First-principles data

- antipolar o-ZrO2 (001) film (Pbca, freestanding, 6 cation layers thick), indexed on a 10.1 × 5.3 × 5.1 Å cell, bare, doped with 2 N for O and 1 O vacancy per 53 Å² cell, dopants in the middle layers: PBEsol on r²SCAN+rVV10 geometries (remark: not checked against measurements; the doped film is only metastable; includes a rearrangement of a face) reaction energy for N doping by NH3 with H2O given off 2.758 eV per N, vacuum-level step change abs(ΔE_vac(doped) − ΔE_vac(undoped)) 0.69 eV